Calculated properties

- Ga10Si2O19 (space group Pm): DD-r²SCANH with spin-orbit coupling bandgap difference (lowest direct − fundamental, DD-r2SCANH) 0.00 eV
- Ag2MgGeSe4 (space group Pc): DD-r²SCANH with spin-orbit coupling bandgap difference (lowest direct − fundamental, DD-r2SCANH) 0.00 eV
- PrCuS2 (space group P21/c): DD-r²SCANH (remark: 4f levels left out) bandgap difference (lowest direct − fundamental, DD-r2SCANH) 0.00 eV
- Tl3SbO4 (space group P63): DD-r²SCANH with spin-orbit coupling bandgap difference (lowest direct − fundamental, DD-r2SCANH) 0.27 eV